DFT results

At the MACE-MPA-0 (machine-learned potential) level, PtPdGeSi (Pmc21) shows a lowest zone-centre optic mode frequency (negative when imaginary) of 43.36 cm-1. At the GGA-PBE level, In₂Ni₃Sb₂ (No. 8) shows a lowest zone-centre optic mode frequency (negative when imaginary) of 86.64 cm-1. At the GGA-PBEsol level, W2CSi (P-6m2) shows a lowest zone-centre optic mode frequency (negative when imaginary) of 145.0 cm-1. According to PET-OMat-S+D3(BJ) (machine-learned potential), PtSnS₄ (No. 10) has a lowest zone-centre optic mode frequency (negative when imaginary) of 101.6 cm-1. At the PET-OMat-S (machine-learned potential) level, PdNiSi₂ (No. 31) shows a lowest zone-centre optic mode frequency (negative when imaginary) of 101.2 cm-1. At the EAM (force field) level, AgAuPt₂ (No. 12) shows a lowest zone-centre optic mode frequency (negative when imaginary) of 64.68 cm-1. At the PET-OMat-S (machine-learned potential) level, CuCoSi₂ (No. 31) (remark: doubtful: it relaxed to a cell whose proportions differ from the given one's by over 8%) shows a lowest zone-centre optic mode frequency (negative when imaginary) of 120.2 cm-1. According to GGA-PBEsol, Al₃Ga₂PSb₄ (No. 160) has a lowest zone-centre optic mode frequency (negative when imaginary) of 36.21 cm-1. According to PET-OMat-S (machine-learned potential), PtFeSi₄ (No. 166) has a lowest zone-centre optic mode frequency (negative when imaginary) of 75.11 cm-1. At the DFT-LDA level, PdPtSi₂ (No. 31) shows a lowest zone-centre optic mode frequency (negative when imaginary) of 63.59 cm-1. According to GGA-PBEsol, NbSiC₂ (No. 160) has a lowest zone-centre optic mode frequency (negative when imaginary) of 136.9 cm-1. According to PET-OMat-S (machine-learned potential), MnPdNiAl (P4mm) has a lowest zone-centre optic mode frequency (negative when imaginary) of 124.8 cm-1. At the SevenNet-0 (machine-learned potential) level, CoMoSi (No. 216) shows a lowest zone-centre optic mode frequency (negative when imaginary) of 140.3 cm-1. At the MEAM (force field) level, Co₃Mn (No. 123) shows a lowest zone-centre optic mode frequency (negative when imaginary) of 190.0 cm-1. At the MACE-MPA-0+D3(BJ) (machine-learned potential) level, FeLiRb₂F₆ (No. 164) shows a lowest zone-centre optic mode frequency (negative when imaginary) of 48.73 cm-1. At the GGA-PBEsol level, SnCoSc (No. 69) shows a lowest zone-centre optic mode frequency (negative when imaginary) of 104.3 cm-1. According to PET-OMat-S+D3(BJ) (machine-learned potential), Ga₂In₄TeSe₅ (No. 8) has a lowest zone-centre optic mode frequency (negative when imaginary) of 31.90 cm-1. According to PET-OMat-S (machine-learned potential), Ti5CN4 (Immm) has a lowest zone-centre optic mode frequency (negative when imaginary) of 140.2 cm-1. At the GGA-PBEsol level, CoHfSi (No. 216) shows a lowest zone-centre optic mode frequency (negative when imaginary) of 195.3 cm-1. According to GGA-PBE, Al₂NiNb (No. 119) has a lowest zone-centre optic mode frequency (negative when imaginary) of 128.0 cm-1. At the EAM (force field) level, W₄Ti (No. 69) shows a lowest zone-centre optic mode frequency (negative when imaginary) of 61.06 cm-1. According to SevenNet-0 (machine-learned potential), Ta₂HfSi₆ (No. 21) has a lowest zone-centre optic mode frequency (negative when imaginary) of 78.45 cm-1. At the PET-MAD-S 1.6 (machine-learned potential) level, Ru₂TaTi (No. 123) shows a lowest zone-centre optic mode frequency (negative when imaginary) of 126.2 cm-1. According to PET-OMat-S (machine-learned potential), FeMn₂Ge (No. 40) has a lowest zone-centre optic mode frequency (negative when imaginary) of 123.3 cm-1. According to r²SCAN, InScLi₂O₄ (No. 119) has a lowest zone-centre optic mode frequency (negative when imaginary) of 133.6 cm-1. At the GGA-PBEsol level, ReVB₄ (No. 187) shows a lowest zone-centre optic mode frequency (negative when imaginary) of 212.3 cm-1. At the PET-OMat-S (machine-learned potential) level, MnCoB4 (Pmm2) shows a lowest zone-centre optic mode frequency (negative when imaginary) of 229.8 cm-1. At the GGA-PBEsol level, Cr₅W₂ (No. 12) shows a lowest zone-centre optic mode frequency (negative when imaginary) of 102.6 cm-1. According to GGA-PBEsol, CuAgClBr (No. 156) has a lowest zone-centre optic mode frequency (negative when imaginary) of 24.17 cm-1. At the GGA-PBEsol level, SnIrO4 (I41md) shows a lowest zone-centre optic mode frequency (negative when imaginary) of 110.3 cm-1. According to PET-OMat-S (machine-learned potential), ReVSi₄ (No. 12) has a lowest zone-centre optic mode frequency (negative when imaginary) of 172.7 cm-1. At the DFT-LDA level, Pd₃Ir (No. 164) shows a lowest zone-centre optic mode frequency (negative when imaginary) of 70.79 cm-1.